- HfSe2 [P6_3/mmc]: MS2 (remark: doubtful: it includes the strain energy of another functional's geometry) relative total energy (Pnma phase taken as zero) -29.80 meV atom⁻¹
- ZrPdSi [P63mc]: HSEsol (remark: doubtful: it includes the strain energy of another functional's geometry) relative total energy (Pnma phase taken as zero) 138.2 meV atom⁻¹
- VS [P6_3mc]: RPA@PBEsol (remark: doubtful: it includes the strain energy of another functional's geometry) relative total energy (Pnma phase taken as zero) 469.0 meV atom⁻¹
- CO2 [P4_2/mnm]: SCAN+rVV10 relative total energy (Pnma phase taken as zero) -4.88 meV atom⁻¹
- VNiSi [P-62m]: AM05 (remark: not the ground state; doubtful) relative total energy (Pnma phase taken as zero) 39.54 meV atom⁻¹
- FeAl [Pm-3m]: MACE-MPA-0 (machine-learned potential) relative total energy (Pnma phase taken as zero) -71.24 meV atom⁻¹
- rock-salt HgO [Fm-3m]: LDA (remark: doubtful: it includes the strain energy of another functional's geometry) relative total energy (Pnma phase taken as zero) 121.8 meV atom⁻¹
- cubic CsPbBr3 [Pm-3m]: r²SCAN-L relative total energy (Pnma phase taken as zero) 28.14 meV atom⁻¹
- WP [I4_1md]: MACE-MPA-0 (machine-learned potential) relative total energy (Pnma phase taken as zero) 37.05 meV atom⁻¹
- rock-salt SnSe [Fm-3m]: LDA (remark: doubtful: it includes the strain energy of another functional's geometry) relative total energy (Pnma phase taken as zero) -6.90 meV atom⁻¹
- ScPdGa [P-6m2]: WC (remark: doubtful: it includes the strain energy of another functional's geometry) relative total energy (Pnma phase taken as zero) 44.68 meV atom⁻¹
- B2 CaCd [Pm-3m]: PET-MAD-S 1.6 (machine-learned potential) relative total energy (Pnma phase taken as zero) -49.06 meV atom⁻¹
- Np [P4/nmm]: LDA (VWN) (remark: doubtful: it includes the strain energy of another functional's geometry) relative total energy (Pnma phase taken as zero) 93.18 meV atom⁻¹
- CSe2 [P42/mnm]: r²SCAN+rVV10 relative total energy (Pnma phase taken as zero) 20.75 meV atom⁻¹
- IrGe [F-43m]: WC (remark: doubtful: it includes the strain energy of another functional's geometry) relative total energy (Pnma phase taken as zero) 576.1 meV atom⁻¹
- PdSi [F-43m]: RPA@r²SCAN relative total energy (Pnma phase taken as zero) 620.9 meV atom⁻¹
- Ni2Ge [P-62m]: MS1 (remark: doubtful: it includes the strain energy of another functional's geometry) relative total energy (Pnma phase taken as zero) 3.01 meV atom⁻¹
- B20 RhGe [P213]: r²SCAN+rVV10 (remark: doubtful: it includes the strain energy of another functional's geometry) relative total energy (Pnma phase taken as zero) 62.79 meV atom⁻¹
- ZrGe [P6_3/mmc], initial structure: wurtzite: PET-OMAD-S (machine-learned potential) relative total energy (Pnma phase taken as zero) 591.6 meV atom⁻¹
- SnBr2 [P-3m1]: LDA (remark: doubtful: it includes the strain energy of another functional's geometry) relative total energy (Pnma phase taken as zero) 33.64 meV atom⁻¹
- Bi [Pnma], relaxed from P21/m: GGA-PBEsol relative total energy (Pnma phase taken as zero) 0.01 meV atom⁻¹
- La3Cu [Imm2]: PET-OMat-S (machine-learned potential) relative total energy (Pnma phase taken as zero) 43.04 meV atom⁻¹